Relaxed structures from a DFT study of Ti on Ge's site at the Lomer edge dislocation in Ge (Fd-3m)

They can include metastable forms and reference structures, such as a clean host or a free molecule. Learned potentials proposed many of the starting structures, and made any amorphous part.

The defect in the dipole's cell (Ge559Ti, net moment 1.3 μB), relaxed in r2SCAN:
560
Lattice="19.962 -20.1924 -2.0262 19.9653 20.1924 1.9898 0 0 16.0607" pbc="T T T"
Ge 30.611 -4.841 -0.129
Ge 33.469 -0.528 -0.051
Ge 20.055 -18.034 -0.018
Ge 22.157 -16.591 -0.022
Ge 18.183 -16.538 -0.014
Ge 20.496 -12.269 -0.02
Ge 24.502 -12.273 -0.024
Ge 16.593 -12.211 -0.016
Ge 12.66 -12.087 -0.013
Ge 26.567 -10.85 -0.025
Ge 10.645 -10.766 -0.01
Ge 14.666 -10.766 -0.015
Ge 18.565 -10.792 -0.017
Ge 22.503 -10.818 -0.023
Ge 8.643 -6.777 -0.007
Ge 12.639 -6.776 -0.012
Ge 16.518 -6.61 -0.015
Ge 20.395 -6.489 -0.022
Ge 24.433 -6.444 -0.028
Ge 28.559 -6.328 -0.019
Ge 32.662 -6.331 -0.019
Ge 10.641 -5.48 -0.009
Ge 6.778 -5.27 -0.007
Ge 14.507 -5.269 -0.011
Ge 18.355 -5.056 -0.019
Ge 22.335 -5.03 -0.024
Ge 26.404 -4.948 -0.039
Ge 34.816 -4.95 -0.045
Ge 9.395 -1.316 -0.009
Ge 11.887 -1.316 -0.008
Ge 5.639 -0.824 -0.004
Ge 15.643 -0.823 -0.015
Ge 1.613 -0.744 -0.001
Ge 19.674 -0.744 -0.017
Ge 23.713 -0.684 -0.022
Ge 37.508 -0.684 -0.036
Ge 27.757 -0.529 -0.046
Ge 30.613 -3.25 1.902
Ge 32.99 -1.954 1.948
Ge 19.683 -19.443 1.988
Ge 22.338 -15.158 1.987
Ge 18.365 -15.126 1.992
Ge 20.401 -13.694 1.989
Ge 24.426 -13.738 1.984
Ge 16.522 -13.581 1.992
Ge 10.642 -9.429 1.997
Ge 14.664 -9.426 1.992
Ge 18.565 -9.398 1.99
Ge 22.505 -9.364 1.984
Ge 26.567 -9.351 1.986
Ge 30.609 -9.336 1.979
Ge 8.628 -8.108 2.001
Ge 12.658 -8.107 1.996
Ge 16.591 -7.981 1.993
Ge 20.492 -7.917 1.987
Ge 24.504 -7.914 1.981
Ge 28.572 -7.839 1.982
Ge 10.641 -4.178 1.998
Ge 6.867 -3.908 2
Ge 14.416 -3.908 1.996
Ge 18.167 -3.639 1.988
Ge 22.153 -3.594 1.983
Ge 26.272 -3.489 1.972
Ge 34.951 -3.492 1.967
Ge 8.868 -2.604 1.998
Ge 12.414 -2.605 2
Ge 5.19 -2.222 2.003
Ge 16.093 -2.22 1.993
Ge 20.047 -2.152 1.989
Ge 24.072 -2.106 1.983
Ge 37.148 -2.107 1.968
Ge 28.233 -1.953 1.954
Ge 8.275 1.969 2.002
Ge 13.01 1.969 1.996
Ge 4.11 2.112 2.005
Ge 17.178 2.111 1.993
Ge 21.199 2.157 1.989
Ge 25.14 2.234 1.993
Ge 36.083 2.237 1.982
Ge 28.842 2.6 1.968
Ge 32.383 2.599 1.97
Ge 10.641 3.24 1.999
Ge 6.304 3.495 2.001
Ge 14.981 3.493 1.997
Ge 19.096 3.599 1.994
Ge 23.074 3.65 1.995
Ge 26.838 3.904 1.981
Ge 34.387 3.905 1.976
Ge 30.613 4.177 1.977
Ge 8.621 7.827 2
Ge 12.67 7.826 1.998
Ge 16.751 7.916 1.996
Ge 20.758 7.92 1.991
Ge 24.661 7.979 1.985
Ge 28.594 8.104 1.982
Ge 10.645 9.335 1.997
Ge 14.685 9.34 1.997
Ge 18.749 9.371 1.993
Ge 22.689 9.398 1.987
Ge 26.589 9.424 1.985
Ge 24.732 13.58 1.985
Ge 16.824 13.745 1.992
Ge 20.858 13.7 1.991
Ge 22.897 15.133 1.987
Ge 18.92 15.16 1.989
Ge 20.049 -18.036 3.996
Ge 22.153 -16.593 3.992
Ge 18.173 -16.547 3.995
Ge 20.497 -12.267 3.995
Ge 24.502 -12.273 3.993
Ge 16.592 -12.21 3.999
Ge 12.659 -12.087 4.002
Ge 10.645 -10.766 4.005
Ge 14.666 -10.766 4.001
Ge 18.565 -10.792 3.998
Ge 22.504 -10.816 3.992
Ge 26.567 -10.849 3.993
Ge 8.643 -6.777 4.008
Ge 12.64 -6.776 4.003
Ge 16.52 -6.61 4
Ge 20.398 -6.488 3.993
Ge 24.432 -6.446 3.988
Ge 28.561 -6.302 3.977
Ge 32.66 -6.304 3.976
Ge 10.641 -5.48 4.006
Ge 6.777 -5.27 4.008
Ge 14.508 -5.269 4.004
Ge 18.357 -5.056 3.997
Ge 22.339 -5.029 3.992
Ge 34.816 -4.95 3.978
Ge 26.403 -4.947 3.984
Ge 30.61 -4.759 3.957
Ge 9.395 -1.316 4.006
Ge 11.887 -1.316 4.007
Ge 5.635 -0.825 4.011
Ge 15.647 -0.824 4
Ge 1.605 -0.747 4.013
Ge 19.682 -0.746 3.997
Ge 23.728 -0.691 3.991
Ge 37.493 -0.691 3.977
Ge 27.835 -0.555 3.978
Ge 33.389 -0.555 3.972
Ge 7.863 0.552 4.009
Ge 13.419 0.552 4.003
Ge 3.76 0.693 4.012
Ge 17.525 0.693 4
Ge 21.571 0.748 3.996
Ge 25.606 0.828 3.992
Ge 35.619 0.829 3.979
Ge 29.365 1.317 3.982
Ge 31.86 1.316 3.983
Ge 10.644 4.775 4.007
Ge 6.438 4.957 4.009
Ge 14.851 4.956 4.004
Ge 18.914 5.032 4.001
Ge 22.89 5.063 4
Ge 26.746 5.267 3.988
Ge 34.475 5.268 3.982
Ge 30.612 5.477 3.986
Ge 8.593 6.309 4.007
Ge 12.694 6.308 4.005
Ge 16.824 6.451 4.004
Ge 20.853 6.495 4.001
Ge 24.734 6.609 3.993
Ge 28.614 6.773 3.99
Ge 32.61 6.775 3.985
Ge 14.69 10.838 4.009
Ge 18.749 10.825 4
Ge 22.689 10.792 3.995
Ge 26.587 10.764 3.992
Ge 24.662 12.21 3.993
Ge 16.75 12.276 3.999
Ge 20.761 12.272 3.997
Ge 12.684 12.351 4.006
Ge 19.101 16.596 3.997
Ge 23.083 16.551 3.996
Ge 21.206 18.038 3.994
Ge 19.683 -19.444 6.003
Ge 22.336 -15.159 6
Ge 18.364 -15.127 6
Ge 20.4 -13.695 6
Ge 24.423 -13.742 5.997
Ge 16.521 -13.582 6.007
Ge 10.642 -9.429 6.013
Ge 14.664 -9.426 6.007
Ge 18.566 -9.397 6.005
Ge 22.506 -9.364 5.999
Ge 26.575 -9.337 5.996
Ge 30.609 -9.329 5.994
Ge 8.628 -8.108 6.016
Ge 12.658 -8.107 6.011
Ge 16.592 -7.981 6.008
Ge 20.493 -7.916 6.002
Ge 24.505 -7.912 5.998
Ge 28.587 -7.813 5.995
Ge 10.641 -4.178 6.013
Ge 6.866 -3.908 6.016
Ge 14.417 -3.908 6.011
Ge 18.169 -3.639 6.003
Ge 22.157 -3.595 6
Ge 26.275 -3.49 5.997
Ge 34.947 -3.493 5.991
Ge 30.612 -3.237 5.994
Ge 8.868 -2.604 6.013
Ge 12.414 -2.605 6.015
Ge 5.189 -2.222 6.019
Ge 16.095 -2.22 6.008
Ge 20.05 -2.153 6.005
Ge 24.075 -2.106 6.001
Ge 37.144 -2.107 5.986
Ge 28.242 -1.96 5.997
Ge 32.98 -1.961 5.991
Ge 8.274 1.968 6.016
Ge 13.011 1.968 6.011
Ge 4.107 2.111 6.02
Ge 17.18 2.11 6.007
Ge 21.204 2.154 6.003
Ge 25.157 2.221 6
Ge 36.065 2.223 5.988
Ge 28.839 2.601 5.993
Ge 32.385 2.6 5.994
Ge 10.641 3.238 6.013
Ge 6.303 3.494 6.016
Ge 14.982 3.492 6.011
Ge 19.099 3.597 6.008
Ge 23.083 3.642 6.005
Ge 26.838 3.907 5.997
Ge 34.386 3.908 5.991
Ge 30.612 4.176 5.994
Ge 8.621 7.828 6.015
Ge 12.67 7.827 6.013
Ge 16.751 7.916 6.014
Ge 20.756 7.923 6.005
Ge 24.662 7.979 6.001
Ge 28.594 8.104 5.997
Ge 10.645 9.338 6.013
Ge 14.685 9.34 6.015
Ge 18.748 9.373 6.008
Ge 22.689 9.398 6.002
Ge 26.589 9.424 6
Ge 24.731 13.581 6
Ge 16.825 13.743 6.007
Ge 20.855 13.701 6.005
Ge 22.895 15.133 6.003
Ge 18.916 15.161 6.004
Ge 20.053 -18.035 8.01
Ge 22.155 -16.592 8.007
Ge 18.182 -16.539 8.006
Ge 20.496 -12.269 8.009
Ge 24.501 -12.274 8.002
Ge 16.592 -12.211 8.014
Ge 12.66 -12.087 8.017
Ge 26.566 -10.85 7.999
Ge 10.645 -10.766 8.02
Ge 14.666 -10.766 8.015
Ge 18.564 -10.792 8.012
Ge 22.503 -10.817 8.006
Ge 8.643 -6.777 8.023
Ge 12.64 -6.776 8.018
Ge 16.52 -6.61 8.015
Ge 20.397 -6.488 8.009
Ge 24.432 -6.447 8.007
Ge 28.56 -6.303 8.012
Ge 32.66 -6.304 8.011
Ge 10.641 -5.48 8.021
Ge 6.777 -5.27 8.023
Ge 14.508 -5.269 8.019
Ge 18.357 -5.056 8.013
Ge 22.339 -5.029 8.01
Ge 26.403 -4.948 8.01
Ge 34.816 -4.95 8.004
Ge 30.609 -4.759 8.031
Ge 9.395 -1.316 8.021
Ge 11.887 -1.316 8.022
Ge 5.635 -0.825 8.026
Ge 15.647 -0.824 8.015
Ge 1.605 -0.747 8.028
Ge 19.682 -0.746 8.012
Ge 23.728 -0.691 8.01
Ge 37.493 -0.691 7.996
Ge 27.834 -0.555 8.015
Ge 33.389 -0.555 8.009
Ge 7.863 0.552 8.024
Ge 13.419 0.552 8.018
Ge 3.76 0.693 8.027
Ge 17.525 0.692 8.015
Ge 21.571 0.748 8.012
Ge 25.605 0.828 8.009
Ge 35.619 0.829 7.997
Ge 29.365 1.317 8.004
Ge 31.86 1.316 8.005
Ge 10.644 4.774 8.021
Ge 6.437 4.957 8.023
Ge 14.851 4.955 8.018
Ge 18.915 5.03 8.015
Ge 22.889 5.063 8.007
Ge 26.746 5.266 8.006
Ge 34.475 5.268 8
Ge 30.611 5.476 8.002
Ge 8.593 6.308 8.021
Ge 12.694 6.307 8.019
Ge 16.827 6.447 8.017
Ge 20.853 6.495 8.011
Ge 24.734 6.608 8.008
Ge 28.614 6.773 8.004
Ge 32.609 6.774 7.999
Ge 18.749 10.824 8.016
Ge 22.688 10.793 8.01
Ge 26.587 10.764 8.007
Ge 14.681 10.853 8.019
Ge 24.661 12.21 8.008
Ge 16.749 12.277 8.017
Ge 20.759 12.273 8.012
Ge 12.667 12.378 8.02
Ge 19.098 16.594 8.014
Ge 23.08 16.551 8.011
Ge 21.203 18.038 8.01
Ge 19.692 -19.441 10.018
Ge 22.338 -15.158 10.015
Ge 18.365 -15.127 10.018
Ge 20.4 -13.695 10.016
Ge 24.426 -13.739 10.011
Ge 16.522 -13.582 10.022
Ge 10.642 -9.43 10.027
Ge 14.664 -9.426 10.022
Ge 18.564 -9.398 10.02
Ge 22.504 -9.365 10.014
Ge 26.566 -9.352 10.006
Ge 30.608 -9.336 10.01
Ge 8.628 -8.108 10.031
Ge 12.658 -8.107 10.026
Ge 16.591 -7.981 10.023
Ge 20.492 -7.917 10.017
Ge 24.503 -7.915 10.015
Ge 28.57 -7.84 10.008
Ge 10.641 -4.178 10.029
Ge 6.867 -3.908 10.031
Ge 14.416 -3.908 10.026
Ge 18.167 -3.639 10.019
Ge 22.153 -3.594 10.017
Ge 26.271 -3.489 10.02
Ge 34.95 -3.491 10.016
Ge 8.868 -2.604 10.028
Ge 12.414 -2.605 10.03
Ge 5.19 -2.222 10.034
Ge 16.093 -2.22 10.024
Ge 20.047 -2.153 10.021
Ge 24.071 -2.106 10.02
Ge 37.148 -2.107 10.005
Ge 28.232 -1.953 10.039
Ge 32.989 -1.954 10.034
Ge 8.275 1.969 10.031
Ge 13.01 1.968 10.025
Ge 4.109 2.111 10.034
Ge 17.178 2.11 10.021
Ge 21.199 2.156 10.018
Ge 25.139 2.235 10.006
Ge 36.082 2.236 9.995
Ge 28.841 2.599 10.017
Ge 32.382 2.599 10.018
Ge 10.641 3.238 10.028
Ge 6.304 3.494 10.03
Ge 14.981 3.492 10.026
Ge 19.096 3.597 10.023
Ge 23.073 3.651 10.014
Ge 26.838 3.904 10.013
Ge 34.386 3.905 10.007
Ge 30.612 4.177 10.011
Ge 8.621 7.828 10.028
Ge 12.669 7.827 10.026
Ge 16.751 7.916 10.022
Ge 20.757 7.921 10.02
Ge 24.661 7.979 10.015
Ge 28.594 8.104 10.012
Ge 10.645 9.338 10.028
Ge 14.685 9.341 10.021
Ge 18.749 9.371 10.023
Ge 22.688 9.398 10.017
Ge 26.589 9.424 10.015
Ge 24.731 13.581 10.015
Ge 16.824 13.743 10.026
Ge 20.855 13.701 10.021
Ge 22.894 15.133 10.018
Ge 18.916 15.161 10.022
Ge 30.613 -3.25 10.086
Ge 20.055 -18.033 12.026
Ge 22.157 -16.591 12.023
Ge 18.181 -16.541 12.026
Ge 20.496 -12.269 12.025
Ge 24.502 -12.273 12.02
Ge 16.593 -12.211 12.029
Ge 12.66 -12.087 12.032
Ge 26.567 -10.851 12.018
Ge 10.645 -10.766 12.036
Ge 14.666 -10.766 12.031
Ge 18.565 -10.792 12.028
Ge 22.503 -10.818 12.022
Ge 8.643 -6.777 12.038
Ge 12.639 -6.776 12.033
Ge 16.518 -6.61 12.03
Ge 20.395 -6.489 12.023
Ge 24.432 -6.445 12.022
Ge 28.558 -6.329 12.007
Ge 32.661 -6.329 12.007
Ge 10.641 -5.48 12.037
Ge 6.778 -5.27 12.038
Ge 14.506 -5.269 12.034
Ge 18.355 -5.056 12.028
Ge 22.335 -5.03 12.025
Ge 26.403 -4.948 12.033
Ge 34.815 -4.95 12.027
Ge 9.395 -1.316 12.036
Ge 11.887 -1.317 12.037
Ge 5.639 -0.824 12.041
Ge 15.643 -0.823 12.03
Ge 1.612 -0.744 12.042
Ge 19.674 -0.744 12.026
Ge 23.712 -0.684 12.024
Ge 37.507 -0.684 12.009
Ge 27.754 -0.528 12.038
Ge 33.467 -0.529 12.034
Ge 7.865 0.553 12.039
Ge 13.417 0.553 12.033
Ge 3.765 0.694 12.042
Ge 17.52 0.693 12.03
Ge 21.562 0.749 12.027
Ge 25.574 0.853 12.01
Ge 35.649 0.853 11.998
Ge 29.356 1.295 12.02
Ge 31.868 1.294 12.021
Ge 10.644 4.775 12.035
Ge 6.437 4.957 12.038
Ge 14.851 4.956 12.033
Ge 18.913 5.032 12.029
Ge 22.89 5.062 12.025
Ge 26.745 5.266 12.02
Ge 34.476 5.267 12.015
Ge 30.612 5.479 12.017
Ge 8.592 6.309 12.036
Ge 12.694 6.308 12.034
Ge 16.824 6.451 12.031
Ge 20.853 6.494 12.028
Ge 24.733 6.608 12.023
Ge 28.613 6.773 12.02
Ge 32.611 6.774 12.014
Ge 14.689 10.839 12.028
Ge 18.75 10.824 12.031
Ge 22.688 10.792 12.024
Ge 26.587 10.764 12.022
Ge 24.661 12.209 12.023
Ge 16.75 12.275 12.034
Ge 20.761 12.272 12.027
Ge 12.682 12.352 12.033
Ge 19.101 16.596 12.031
Ge 23.082 16.551 12.026
Ge 21.206 18.038 12.026
Ge 30.609 -4.841 12.118
Ge 19.693 -19.441 14.034
Ge 22.339 -15.157 14.031
Ge 18.365 -15.127 14.035
Ge 20.4 -13.695 14.033
Ge 24.426 -13.739 14.028
Ge 16.522 -13.582 14.037
Ge 10.642 -9.43 14.043
Ge 14.664 -9.426 14.038
Ge 18.565 -9.398 14.035
Ge 22.504 -9.365 14.029
Ge 26.568 -9.349 14.026
Ge 30.609 -9.336 14.025
Ge 8.628 -8.108 14.046
Ge 12.658 -8.107 14.042
Ge 16.591 -7.981 14.038
Ge 20.492 -7.917 14.033
Ge 24.503 -7.916 14.028
Ge 28.573 -7.836 14.025
Ge 10.641 -4.178 14.044
Ge 6.869 -3.908 14.046
Ge 14.414 -3.908 14.041
Ge 18.159 -3.639 14.034
Ge 22.131 -3.594 14.03
Ge 26.227 -3.458 14.027
Ge 34.993 -3.46 14.021
Ti 30.611 -3.078 14.025
Ge 8.87 -2.604 14.043
Ge 12.413 -2.605 14.045
Ge 5.195 -2.221 14.049
Ge 16.089 -2.219 14.039
Ge 20.034 -2.151 14.036
Ge 24.039 -2.109 14.032
Ge 37.181 -2.109 14.017
Ge 28.17 -1.93 14.027
Ge 33.051 -1.931 14.022
Ge 8.276 1.97 14.046
Ge 13.009 1.969 14.041
Ge 4.11 2.112 14.05
Ge 17.177 2.111 14.037
Ge 21.199 2.157 14.034
Ge 25.142 2.233 14.03
Ge 36.081 2.235 14.018
Ge 28.844 2.599 14.023
Ge 32.38 2.598 14.024
Ge 10.641 3.24 14.043
Ge 6.305 3.495 14.046
Ge 14.98 3.493 14.041
Ge 19.095 3.599 14.038
Ge 23.076 3.648 14.035
Ge 26.839 3.903 14.028
Ge 34.385 3.904 14.022
Ge 30.613 4.177 14.024
Ge 8.621 7.827 14.044
Ge 12.67 7.826 14.042
Ge 16.751 7.916 14.039
Ge 20.758 7.92 14.035
Ge 24.66 7.979 14.03
Ge 28.594 8.104 14.027
Ge 10.645 9.334 14.045
Ge 14.685 9.34 14.04
Ge 18.749 9.371 14.038
Ge 22.688 9.398 14.032
Ge 26.588 9.424 14.03
Ge 24.732 13.58 14.03
Ge 16.824 13.745 14.042
Ge 20.858 13.7 14.035
Ge 22.897 15.133 14.034
Ge 18.92 15.16 14.038
Ge 13.417 0.553 16.049
Ge 17.521 0.694 16.046
Ge 21.562 0.75 16.043
Ge 35.65 0.854 16.039
Ge 29.357 1.295 16.027
Ge 31.869 1.295 16.028
Ge 14.851 4.956 16.049
Ge 18.914 5.033 16.045
Ge 22.89 5.062 16.042
Ge 26.745 5.266 16.034
Ge 34.476 5.267 16.028
Ge 30.612 5.479 16.031
Ge 16.824 6.45 16.048
Ge 20.853 6.494 16.045
Ge 24.734 6.609 16.038
Ge 28.613 6.773 16.035
Ge 32.611 6.775 16.03
Ge 14.687 10.841 16.049
Ge 18.75 10.823 16.046
Ge 22.688 10.793 16.04
Ge 26.587 10.764 16.038
Ge 24.661 12.21 16.038
Ge 16.751 12.274 16.047
Ge 20.761 12.273 16.043
Ge 19.123 16.596 16.044
Ge 23.09 16.551 16.041
Ge 21.22 18.039 16.041
Ge 7.866 0.553 16.055
Ge 3.766 0.694 16.058
Ge 25.575 0.852 16.051
Ge 10.644 4.776 16.051
Ge 6.438 4.957 16.054
Ge 8.593 6.309 16.052
Ge 12.694 6.308 16.05
Ge 12.681 12.355 16.05
